{"compound": "wurtzite AlN", "space_group": "P6₃mc", "system": "chromium interstitial defect, charge +3, 3 unpaired electrons, no free-carrier scattering, 1e20 defects/cm³, averaged over directions", "method": "r²SCAN + T-matrix and Boltzmann transport", "remark": "this method missed its lab check on dopants that give free carriers; the defect's scattering is probably a little low; leaves out scattering by the defect's spin or reorientation", "lattice contribution to the thermal conductivity at 200 K [W m-1 K-1]": 215, "lattice contribution to the thermal conductivity at 400 K [W m-1 K-1]": 111, "lattice contribution to the thermal conductivity at 600 K [W m-1 K-1]": 79.0}
{"compound": "zinc-blende GaAs", "system": "fluorine interstitial defect, charge +1, no free-carrier scattering, 1e20 defects/cm³", "method": "r²SCAN + T-matrix and Boltzmann transport", "remark": "this method missed its lab check on dopants that give free carriers; the defect's scattering is probably a little low; rough, as an atom is too loosely held to be harmonic; its structure depends on the supercell's size", "lattice contribution to the thermal conductivity at 200 K [W m-1 K-1]": 32.4, "lattice contribution to the thermal conductivity at 400 K [W m-1 K-1]": 19.1, "lattice contribution to the thermal conductivity at 600 K [W m-1 K-1]": 13.5}